| Crystal | Symmetry | Method | Result |
|---|---|---|---|
| Ba$_2$PtCu$_6$Ga | R-3m | r²SCAN | Ga 4s electron count per atom (filled states) 1.4; E$_F$-referenced center of mass of the occupied Ga 4s partial DOS -7.27 eV; Ga 4p electron count per atom (filled states) 3.3; E$_F$-referenced center of mass of the occupied Ga 4p partial DOS -2.83 eV |
| VP$_2$O$_7$ | P-1 | r2SCAN+U | V 3d electron count per atom (filled states) 2.9; vanadium 3d band centre (filled states only, valence band top at zero) -3.86 eV; P 3p electron count per atom (filled states) 1.1; phosphorus 3p band centre (filled states only, valence band top at zero) -6.50 eV; O 2p electron count per atom (filled states) 5.0; oxygen 2p band centre (filled states only, valence band top at zero) -4.13 eV |
| Ti$_4$CoBi$_2$ | I4/mcm | r²SCAN | Bi 6p electron count per atom (filled states) 3.8; E$_F$-referenced center of mass of the occupied Bi 6p partial DOS -3.00 eV |
| La$_2$Cu$_7$Al$_3$ | P2/m | r²SCAN | Al 3p electron count per atom (filled states) 2.6; E$_F$-referenced center of mass of the occupied Al 3p partial DOS -3.07 eV |
| In4SnSe7 | Pc | r2SCAN+rVV10 | In 5s electron count per atom (filled states) 1.0; indium 5s band centre (filled states only, valence band top at zero) -5.81 eV; In 5p electron count per atom (filled states) 1.6; Sn 5s electron count per atom (filled states) 1.9; tin 5s band centre (filled states only, valence band top at zero) -5.11 eV; Sn 5p electron count per atom (filled states) 1.7 |
| La2MgGa3 | Fmmm | r²SCAN | Ga 4p electron count per atom (filled states) 2.4; E$_F$-referenced center of mass of the occupied Ga 4p partial DOS -1.89 eV |
| UPu$_2$S$_4$ | Pbam | r²SCAN | S 3p electron count per atom (filled states) 4.4; E$_F$-referenced center of mass of the occupied S 3p partial DOS -4.10 eV |
| C$_{34}$H$_{20}$F$_4$O$_2$ | P-1 | r2SCAN+rVV10 | F 2p electron count per atom (filled states) 5.0; fluorine 2p band centre (filled states only, valence band top at zero) -7.78 eV |